MACE-MPA-0 (machine-learned potential) gives NbPt$_6$Ti in P4/mmm, tetragonal (remark: without LO-TO splitting) a highest zone-center phonon of 231 cm-1.
r2SCAN+D3(BJ) gives GeF$_4$ (germanium(IV) fluoride) in C2/c, monoclinic ((010) biaxial strain, ε = +1%) an energy relative to the unstrained cell of 0.216 meV/atom and a mean in-plane stress, positive in tension of 0.240 GPa.
DFT-PBEsol gives IKNiO$_6$ in P312, trigonal a shear modulus (Hill average) of 30.42 GPa, a Young's modulus (Hill average) of 77.82 GPa, an elastic constant C11 of 175.8 GPa, an elastic constant C12 of 70.39 GPa and an elastic constant C13 of 21.67 GPa.
HSEsol predicts that ordered WTe$_{0.75}$Se$_{1.25}$ in Cm, monoclinic has a calculated band gap of 1.32 eV.
RPA@r2SCAN gives Nb6NiPt in Pm-3 a formation energy of -0.24 eV/atom.
DFT-r2SCAN predicts that scheelite-type barium tungstate (initial space group C2/c) (remark: doubtful: a label or description may not fit the structure that was computed) has a calculated smallest direct gap of 5.166 eV.
MACE-MPA-0 (machine-learned potential) gives FePt2Mn6 in C2/m (remark: not the ground state; without LO-TO splitting) a highest zone-center phonon of 192 cm-1.
PET-MAD-S 1.6 (machine-learned potential) gives RbAsS3 in Immm, orthorhombic a bulk modulus of 12 GPa.
DFT-r2SCAN gives Ga$_9$Mn$_3$Y in C2/m, monoclinic (uniaxially strained by -1.5% along [001]) (remark: doubtful) a volume of 16.0 Å³/atom.
HSE06+D3 gives Ge$_2$H$_6$O$_2$Se in Cmcm, orthorhombic (with the lattice vectors of Ge$_2$H$_6$O$_2$S) (remark: doubtful) an electron effective mass of 0.83 m_e.
DFT-PBEsol predicts that Si$_4$TiV in F222, orthorhombic ((001) biaxial strain, ε = +1.5%) has a density of states within about 0.2 eV of the Fermi level of 0.335 states/eV per atom, an energy relative to the unstrained cell of 6.565 meV/atom and a mean in-plane stress, positive in tension of 5.143 GPa.
MACE-MPA-0 (machine-learned potential) predicts that Bi$_2$O$_6$Pb in P$\bar{3}$1m, trigonal has a volume of 16.7 Å³/atom.
rev-vdW-DF2 gives VSeS in R-3m a density of states within about 0.2 eV of the Fermi level of 0.801 states/eV per atom.
As measured, SnO2 (P42/mnm) has a formation enthalpy of -579 kJ/mol (298 K). rSCAN predicts that fluorite-type stannic oxide (remark: doubtful: it includes the strain energy of another functional's geometry) has a formation energy of -1.62 eV/atom.
DFT-PBEsol predicts that AgAu3Hg4S4 in P-1 has a volume of 23.6 Å³/atom.
PBEsol+DMFT predicts that AlAuTi$_2$ in I4/mmm, tetragonal has a largest lasting moment of a d shell in the paramagnet of 0.454 μB, a largest instantaneous moment of a d shell of 1.701 μB and a mass enhancement of the quasiparticles of 1.455.